| Compound | Space group | System | Theory | Result |
|---|---|---|---|---|
| In3Ga2AsSb4 | P1, triclinic | Si substituting for In (Si(In)) (next to 1 As and 3 Sb), on 1 of 9 sublattice sites | DFT (r2SCAN) | length of lattice vector a 4.408 angstrom; lattice parameter b 6.286 angstrom; c 11.78 angstrom; average distance from the dopant site to its 4 nearest neighbors 2.595 angstrom; volume change per atom -0.745 % |
| Ga4Se3S | Pmc21 | Br substituting for Se (site 3 of 3), 1 in 12 | r²SCAN+D3(BJ) | length of lattice vector a 3.715 angstrom; lattice parameter b 6.441 angstrom; c 16.02 angstrom; average distance from the dopant site to its 3 nearest neighbors 2.718 angstrom; volume change per atom 0.416 % |